Simulation summary

I-terminated Si(100)-(2×1) (one I per dimer atom), etch step (*Si)2(*SiI)SiI + NH3(g) → (*Si)2(*SiI)Si(NH2) + HI(g) (NH3 replacing I), in-plane cell area of 1.18 nm²
functional: HSE06-D3(BJ)//r2SCAN+rVV10
remark: includes the strain of a crowded layer; its k-points omit Γ, so the gap may be too wide
calculated gap of the thin slab with its surface states (before the step): 1.84 eV
highest occupied level of the slab (before the step, relative to vacuum): -5.86 eV
lowest unoccupied level of the slab (before the step, relative to vacuum): -4.01 eV
calculated gap of the thin slab with its surface states (after the step, with any gaseous product gone): 1.85 eV
highest occupied level of the slab (after the step, with any gaseous product gone, relative to vacuum): -5.75 eV
lowest unoccupied level of the slab (after the step, with any gaseous product gone, relative to vacuum): -3.90 eV